## SrPb3O4 (Pm-3m, cubic)
SevenNet-0 (machine-learned potential) results
volume per atom: 18.1 Å3/atom

## double perovskite Sr2InSbO6, Sr_{Sb}⁰ defect, calculated in a cell of 40 atoms
PBEsol results
remark: doubtful: the moment doesn't fit the electron count, so bands are partly filled on this k-mesh
total spin magnetic moment of the cell: 1.777 Bohr magnetons
maximum local spin moment: 0.299 Bohr magnetons

## MnP-type NiSi (001) surface, film thickness 13.8 Å
r2SCAN results
DOS within ~0.2 eV of EF: 0.387 states/eV per atom

## InSnBi (11-20) surface (P3m1, trigonal), film thickness 6.8 Å
TM results
remark: doubtful: it includes the strain energy of another functional's geometry
surface formation energy: 0.44 J m⁻²

## Hf6VBi2 (P31m, trigonal), Cd_{Bi} defect, 1-in-6 replacement
PBEsol results
substitution energy: 0.78 eV

## Sc2Co4MgZn (Amm2)
r2SCAN results
remark: doubtful: the cells may be in different spin or electronic states, so their differences needn't come from the stated change
volume per atom: 13.4 Å3/atom

## MgZr3N (Pmmm, orthorhombic), B_{i}⁰ defect, relative to the pure elements, supercell of 30 atoms
rev-vdW-DF2 results
remark: doubtful: it includes the strain energy of another functional's geometry
formation energy E_f: -0.54 eV

## W2MoS4Te2 (Cm, monoclinic)
SG4 results
⟨ε∞⟩: 12.92
isotropically averaged refractive index n(λ → ∞): 3.595

## PbTi3O7 (P2_1/m, monoclinic), Sn_{Pb} defect, 1-in-4 replacement
HSE06 results
lattice parameter along the a axis: 6.585 angstrom
unit-cell parameter b: 3.787 angstrom
unit cell dimension c: 10.75 angstrom
mean dopant-site bond length (CN = 5): 2.409 angstrom
relative change in mean atomic volume: -0.408 %

## Pb4Cd2Te5Se (C2/m)
PBEsol results
calculated band gap: 0.00 eV

## GaAlTe2 (P-6m2), Zn substituting for Ga, 1 in 8
LDA results
remark: doubtful
total spin magnetic moment of the cell: 0.000 Bohr magnetons
maximum local spin moment: 0.000 Bohr magnetons

## alpha-AgVO3 (001) surface, film thickness 5.3 Å
HSE06 results
IP: 7.93 eV

## ordered W0.5Mo0.5Ge2 (110) surface (P4/mmm, tetragonal), film thickness 9.3 Å
vdW-DF3-opt1 results
remark: doubtful: it includes the strain energy of another functional's geometry
surface formation energy: 1.95 J m⁻²

## PdSe, (11-20) film, thickness: approx. 11 Å
PBEsol results
calculated band gap: 0.00 eV

## URe2 (P63/mmc)
PBEsol+SOC results
DOS within ~0.4 eV of EF: 1.776 states/eV per atom

## Cs4HF3 (Pm-3m, cubic)
DD-PBE0 results
calculated max. energy gap near EF: 5.786 eV
calculated energy of the lowest unoccupied state relative to the highest occupied state: 5.786 eV

## orthorhombic Cu2ZnGeS4, As_{S} defect (site 1 of 3), 1-in-16 replacement
LDA results
remark: doubtful: it includes the strain energy of another functional's geometry
substitution energy: 1.67 eV

## Pt4Ag (110) surface (C2/m, monoclinic), film thickness 7.8 Å
r2SCAN results
surface formation energy: 1.87 J m⁻²

## ScZrRuIn (110) surface (P4mm, tetragonal), film thickness 4.5 Å
PBEsol results
surface formation energy: 1.52 J m⁻²

## ordered Cd0.4Zn0.6O (Imm2, orthorhombic), Ga_{Cd} defect, 1-in-6 replacement
r2SCAN results
lattice parameter along the a axis: 3.338 angstrom
unit-cell parameter b: 16.76 angstrom
unit cell dimension c: 4.706 angstrom
mean dopant-site bond length (CN = 4): 1.883 angstrom
relative change in mean atomic volume: -1.691 %

## BaMgCu2Si2 (P-3m1, trigonal), Zn_{Cu} defect, x_Zn = 12.5%
mTASK results
DOS within ~0.4 eV of EF: 0.353 states/eV per atom

## Al2O3 (P6_3/mmc, hexagonal), v_{Al}⁰ defect (5-fold site), Al-rich limit, 40-atom supercell
r2SCAN+D3(BJ) results
formation energy E_f: 12.71 eV

## Ni3Au5 (Cmmm)
PBEsol results
DOS within ~0.4 eV of EF: 1.402 states/eV per atom
spin polarisation of the electronic states near the Fermi level: -12.45 %
maximum local spin moment: 0.129 Bohr magnetons

## MgCdSc3Ag (I4/mmm, tetragonal)
r2SCAN results
compression modulus: 69 GPa

## imiterite (Ag2HgS2) (P2_1/c, monoclinic), (010) surface, film thickness 15.7 Å
r2SCAN results
surface formation energy: 0.50 J m⁻²

## TiCoGe (P6_3mc, hexagonal)
PET-OMat-S (machine-learned potential) results
enthalpy of formation: -0.57 eV atom⁻¹

## ordered RbCl0.8I0.2 (110) surface (C2/m, monoclinic), film thickness 13.4 Å
r2SCAN results
⟨dNN⟩: 3.196 angstrom
vertical distance between the film's topmost and bottommost nuclei: 12.58 angstrom
smallest interatomic separation: 3.018 angstrom

## Ti2VO6 (P4_2/mnm, tetragonal)
optB88-vdW+U results
calculated energy of the lowest unoccupied state relative to the highest occupied state: 1.754 eV

## SnSi6C (P3m1, trigonal), C_{Si}⁰ defect (site 2 of 6), calculated in a cell of 32 atoms
PBEsol results
remark: doubtful: the k-mesh, or the interpolation on it, may be too coarse
DOS within ~0.4 eV of EF: 0.205 states/eV per atom

## In2ZrF6 (010) surface (C2/m, monoclinic), film thickness 15.5 Å
HSE12s results
calculated direct band gap: 4.114 eV

## beta-MgMoO4, Au_{Mg} defect (site 2 of 2), 1-in-4 replacement
r2SCAN results
substitution energy: 7.98 eV

## Ba2Sr2Zn, (001) film, approximately 13 Å thick, indexed in the ordered unit cell, with Eu on the outermost Sr sites
HSE12s results
work function: 2.49 eV